Calculated properties

Task: estimate the HSE06 result for tetragonal ordered AgIn0.5Ga0.5Te2 (100) (I-42m) (9.4 Å thick film).
Answer: valence band maximum below the vacuum level 5.1 eV

Q: What does PBEsol give for orthorhombic NbAgCs2S4 (010) (Fddd) (7.0 Å thick film)?
A: The valence band maximum below the vacuum level is 4.6 eV.

Task: estimate the r2SCAN+rVV10 result for Hg substituting for Au in a sheet of SnAu2F8 (1 in 6).
Answer: valence band maximum below the vacuum level 8.7 eV

Q: What does HSE06 give for tetragonal PdCs2H4 (100) (P4_2/mnm) (9.2 Å thick film)?
A: The valence band maximum below the vacuum level is 4.9 eV.